Computed values

compound & method & shortest C–Rh bond length between adsorbate and surface [Å] & shortest O–Rh bond length between adsorbate and surface [Å] & intra-adsorbate C–H bond length [Å] & d_C–C of the adsorbed species [Å] & max. C-O bond length (adsorbate) [Å] \\
\hline
adsorbed CHC(O)O on Rh(211) & rev-vdW-DF2 & 2.02 & 2.08 & 1.10 & 1.49 & 1.29 \\